At the GW (G₀W₀@r²SCAN) level, PbZnTe2 (R3m) (+2% biaxial strain in the (0001) plane, other dimensions held) shows a calculated band gap of 1.2 eV. According to B1WC, ZnY2GeN4 (I-42m, no. 121) has a calculated band gap of 1.8 eV. At the r²SCAN level, C6H4BrNO (P21) shows a calculated band gap of 0.9 eV. At the r²SCAN level, K2ZrPoO6 (P4/mmm, no. 123) (P4/mmm chemical order, 67% hetero-pairs) shows a calculated band gap of 0.0 eV.